trigonal CaPtSn in P31m, no. 157, gallium substituting for tin, 1 of 9 replaced | r2SCAN | density of states within about 0.4 eV of the Fermi level: 0.432 states/eV per atom
MgTl2SiTe4 in I-42m, (100) surface, 16.7 Å film | HSE06 | ionization energy: 5.9 eV
tetragonal Ca$_{2}$HfPt$_{4}$Ga$_{3}$ in P$\bar{4}$m2, no. 115, neutral hafnium on the platinum site (site 1 of 3), calculated in a cell of 30 atoms | r2SCAN+SOC | density of states within about 0.4 eV of the Fermi level: 0.517 states/eV per atom
CsMg2Cd2As3 in P-4m2, Ba substituting for Cs, 1 in 4 | r2SCAN | lattice constant a: 4.495 Å | lattice constant c: 10.57 Å | mean distance from the doped site to its 20 nearest neighbours: 4.115 Å | change in volume per atom: -2.978 %
hexagonal Fe$_{3}$Pt in P6$_{3}$/mmc, no. 194, (0001) surface plane, slab thickness = 6.4 Å | MEAM (force field) | surface energy: 2.3 J/m²
trigonal YCuAl in P31m, no. 157, lead substituting for aluminum, 1 of 9 replaced | PBEsol | substitution energy: 0.3 eV
RuWPt4Al8 in C2/m | PBEsol | volume: 15 Å³ per atom
Ni3AuSn2Bi in P1 | GAM | density of states within about 0.4 eV of the Fermi level: 0.504 states/eV per atom
monoclinic CaZnP in C2/m, no. 12 | PBEsol | lowest optical phonon at the zone centre (negative if imaginary): 124.5 cm⁻¹
monoclinic InAlTe$_{3}$ in P2$_{1}$/c, no. 14, (010) surface plane, slab thickness = 12.2 Å | HSE12+SOC | electron affinity: 4.4 eV
monoclinic Ga$_{4}$SiO$_{8}$ in C2/m, no. 12, (001) surface plane, slab thickness = 7.5 Å | HISS | electron affinity: 4.7 eV
ilmenite-type ZnSnO$_{3}$, (10$\bar{1}$1) surface plane, slab thickness = 17.5 Å | HLE16 | ionization energy: 8.2 eV
Pd8InSn2 in Immm, (001) surface, 12.1 Å film | PBEsol | density of states within about 0.2 eV of the Fermi level: 0.389 states/eV per atom
MgTl2SiSe4 in I-42m, Bi substituting for Se, 1 in 16 | DSH | net spin moment of the cell: 1 μB | largest spin moment on one atom: 0.292 μB
MnFe3 in P4/mmm, Cr substituting for Mn, 25% Cr | v2-sregTM (remark: doubtful) | density of states within about 0.4 eV of the Fermi level: 0.781 states/eV per atom | spin polarisation near the Fermi level: 25.46 % | net spin moment of the cell: 27.93 μB | largest spin moment on one atom: 2.393 μB
L21 ScAu$_{2}$Al, (110) surface plane, slab thickness = 9.2 Å | PBEsol | work function: 4.1 eV
hexagonal Y$_{5}$Ge$_{3}$ in P6$_{3}$/mcm, no. 193, aluminum substituting for germanium, 1 of 12 replaced | HSEsol | density of states within about 0.4 eV of the Fermi level: 0.414 states/eV per atom
orthorhombic CsK$_{2}$Br$_{3}$ in Immm, no. 71, (010) surface plane, slab thickness = 6.9 Å | r2SCAN+D4 | electron affinity: 1.0 eV
monoclinic CaCrMoO₆ in Cm, no. 8 | r2SCAN (remark: doubtful: the cell and its end members may not have kept one structure) | energy of mixing from CaCr2O6 and CaMo2O6 in the C2/m structure: -34.14 meV/atom
tetragonal Ti$_{2}$CrIr in P4/mmm, no. 123 | mBEEF | density of states within about 0.4 eV of the Fermi level: 0.820 states/eV per atom
triclinic Fe$_{2}$CoPt$_{5}$Ni$_{4}$ in P1, no. 1 | EAM (force field) | shear modulus (Hill average): 49.47 GPa | Young's modulus (Hill average): 137.0 GPa | highest zone-centre vibration of the computed cell: 265.7 cm⁻¹ | energy of mixing from FePt3Ni2 and FeCo3Ni2 in the P-1 structure: -23.87 meV/atom | Poisson's ratio (Hill average): 0.385 | longitudinal speed of sound in a polycrystal: 4.131 km/s
monoclinic Y$_{3}$FeAg in P2$_{1}$/m, no. 11, (010) surface plane, slab thickness = 3.8 Å | HSE06 | density of states within about 0.2 eV of the Fermi level: 0.608 states/eV per atom
rhombohedral Cd$_{2}$Zn$_{2}$S$_{3}$Te in R3m, no. 160 | PBEsol | shear modulus (Hill average): 18.24 GPa | Young's modulus (Hill average): 49.58 GPa | elastic constant C11: 85.60 GPa | elastic constant C12: 42.84 GPa | elastic constant C13: 40.07 GPa | elastic constant C33: 114.0 GPa
hexagonal Ti$_{3}$GaN$_{2}$ in P6$_{3}$/mmc, no. 194 | r2SCAN+rVV10 | density of states within about 0.4 eV of the Fermi level: 0.469 states/eV per atom
monoclinic VFeMo$_{6}$B$_{8}$ in Cm, no. 8 | r2SCAN | magnetic moment: 0.2 μB per atom
tetragonal Ti$_{3}$MoCu$_{2}$ in P4/mmm, no. 123, (110) surface plane, slab thickness = 8.9 Å | r2SCAN | work function: 4.4 eV
rhombohedral InAl$_{3}$P$_{2}$Sb$_{2}$ in R3m, no. 160, (11$\bar{2}$0) surface plane, slab thickness = 6.3 Å | HSE06 | electron affinity: 4.7 eV
Sr2SnS3 in C2/c, (001) surface, 7.9 Å film | HSE06 | electron affinity: 1.3 eV
orthorhombic Bi$_{2}$S$_{2}$Se in Immm, no. 71 | N12-SX | theoretical band gap: 1.3 eV
V in Im-3m, Lu substituting for V, 1 in 32 | LDA | density of states within about 0.4 eV of the Fermi level: 1.599 states/eV per atom
tetragonal Pt$_{5}$AlSn in P4/mmm, no. 123, neutral vacancy on the platinum sublattice (11-fold site), relative to the pure elements, supercell of 28 atoms | vdW-DF-cx (remark: doubtful: it includes the strain energy of another functional's geometry) | formation energy: 1.5 eV
CaC2-type BaO$_{2}$ | DSH | theoretical widest gap near the Fermi level: 5.569 eV | theoretical gap between filled and empty levels: 5.569 eV